Computed values

1. CsKAg2Cl4 (I-4): r2SCAN+rVV10 V/N 28.7 Å^3/atom
2. HgBO2 (P-1): r2SCAN+rVV10 crystallographic density D<sub>x</sub> 7.15 g/cm^3, atomisation energy per atom 4.92 eV/atom
3. VCrB (No. 63): DFT-PBE shear elastic modulus 178.5 GPa, modulus of elasticity in tension 437 GPa
4. Tl<sub>6</sub>MgO<sub>4</sub> (No. 146): r2SCAN+rVV10 calculated energy gap 1.15 eV
5. Na2CuInF7 (Imma): DFT-r2SCAN total magnetic moment per atom 0.00 μB/atom
6. Hf<sub>4</sub>OsCu<sub>3</sub> (No. 141): DFT-PBE total magnetic moment per atom 0.00 μB/atom
7. NaLiTe (No. 62): r2SCAN+rVV10 ΔH<sub>f</sub> -1.17 eV/atom
8. BaNpN2 (P63/mmc): DFT-r2SCAN V/N 17.8 Å^3/atom